First-principles data

crystal; case; theory; remark; nuclear quadrupole interaction constant C_Q(¹¹⁵In) [MHz]; asymmetry ηQ of the quadrupole coupling tensor
amorphous InGaZnO4 with a low mass density of 5.53 g cm⁻³; "In atom (bonded to 5 O; 3.40 Å from the defect) at an O vacancy holding one H (charge +1; as H on metal; the missing O was bonded to 3 In and 1 Ga; nearest metals Ga at 1.9 Å, In at 2.3 Å, In at 2.4 Å, In at 2.5 Å and In at 3.0 Å)"; r2SCAN; "such values missed their lab check, which had only other elements; a learned potential made the glass"; -282; 0.89